Computed values

Compound, Space group, Case, Method, Remark, Result
trigonal WSeS, "P3̄m1, No. 164", 2 + 2 superlattice, r2SCAN+D3(BJ), -, m_e* 0.53 m₀
Rb4KNaAu2O2, P4/mmm, 2 + 2 superlattice, DFT-PBEsol, -, density 4.653 g/cm^3; average nearest-neighbour interatomic distance 2.783 Å; a-axis length 5.552 Å; c-axis lattice parameter 19.21 Å; mean interatomic distance between potassium and its 2 nearest neighbouring atoms 2.582 Å; mean interatomic distance between sodium and its 2 nearest neighbouring atoms 2.221 Å
triclinic Ge₂SnSiO₈, "P1, No. 1", 1 + 1 superlattice, DFT-r2SCAN, -, orientationally averaged effective hole mass (harmonic average) 3.362 m₀
Bi3N4, -, "sheet, two layers, turned 180°, N over Bi", PBE+D3(BJ), doubtful, work function 6.29 eV
WSeTe, -, "sheet, two layers, turned 180°, Te over W", DFT-HSE06, doubtful, electron affinity 4.43 eV
hexagonal Au₂AlPbO₄, "P6̄m2, No. 187", 2 + 2 superlattice, DFT-PBE, -, ΔE_f -1.01 eV/atom
cubic Mo₆SiGe, "F4₁32, No. 210", 2 + 2 superlattice, DFT (LDA), -, density 9.766 g/cm^3; average nearest-neighbour interatomic distance 2.503 Å; a-axis length 9.726 Å; mean interatomic distance between germanium and its 12 nearest neighbouring atoms 2.730 Å; mean interatomic distance between silicon and its 12 nearest neighbouring atoms 2.707 Å
trigonal Co₂PdPtNi₂, "P3m1, No. 156", 2 + 2 superlattice, DFT-PBEsol, -, ΔE_f 0.05 eV/atom